Calculated properties

MACE-MPA-0 (machine-learned potential) run on Dy3Li3Si2Ge [P-62m, #189] finished: bulk modulus = 57 GPa
MACE-MPA-0 (machine-learned potential) run on La2PdCdSb2O2 [P-4m2, #115] finished: bulk modulus = 71 GPa
r²SCAN+D3(BJ) run on silicon(IV) selenide [P-3m1, #164] finished: bulk modulus = 41 GPa
PBEsol run on Ni4BSi [P4/mmm] finished: bulk modulus = 214 GPa
PBEsol run on MnFe4Al3 [P4/mmm, #123] finished: bulk modulus = 208 GPa
HSE06+D3 run on krypton [P6_3/mmc, #194] finished: bulk modulus = 2 GPa; vs experiment: Kr (fcc, Fm-3m): bulk modulus 3.5 GPa (0 K, adiabatic)
PBEsol run on Ni6CuAgIn4 [I4/mmm, #139], in the unit cell of Ni6CuAgAl4 finished: bulk modulus = 314 GPa
HSE06 run on Rb2SeCl6 [Fm-3m] finished: bulk modulus = 12 GPa
PET-OMat-S (machine-learned potential) run on TaRuNiSi3 [R3m, #160] finished: bulk modulus = 171 GPa
MACE-MPA-0 (machine-learned potential) run on A15 Nb3Ir finished: bulk modulus = 202 GPa
SevenNet-l3i5 (machine-learned potential) run on Mn4GaSi3 [R3] finished: bulk modulus = 145 GPa
PBEsol run on CdAsP [R3m, #160] finished: bulk modulus = 50 GPa
PBEsol run on PbSrSTe [R3m, #160] finished: bulk modulus = 46 GPa
PBEsol run on Ag5HCl4 [I4/mmm] finished: bulk modulus = 42 GPa
PBEsol run on ScPb2NbO6 [Amm2, #38] finished: bulk modulus = 109 GPa
PET-OMat-S (machine-learned potential) run on Zr4NbN5 [R-3m, #166] finished: bulk modulus = 248 GPa
MACE-MPA-0 (machine-learned potential) run on Ba3Bi2S7 [I4/mmm] finished: bulk modulus = 36 GPa
SevenNet-0 (machine-learned potential) run on IrPt4Ni3Si4 [Pm, #6] finished: bulk modulus = 204 GPa
PET-OMat-S (machine-learned potential) run on HfTiTa2Si8 [P2] finished: bulk modulus = 159 GPa
MACE-MPA-0 (machine-learned potential) run on Pb3Nb2HfO9 [P-3m1] finished: bulk modulus = 157 GPa
r²SCAN run on CsKMgPb [Amm2, #38] finished: bulk modulus = 11 GPa
PET-MAD-S 1.6 (machine-learned potential) run on In8Pb2AsP3 [Pm, #6] finished: bulk modulus = 48 GPa
MACE-MPA-0 (machine-learned potential) run on Hf2ZrGeO8 [Cmmm] finished: bulk modulus = 194 GPa
r²SCAN run on spinel magnesium orthogermanate finished: bulk modulus = 182 GPa; vs experiment: bulk modulus 179 GPa (spinel, single crystal, 298 K, adiabatic)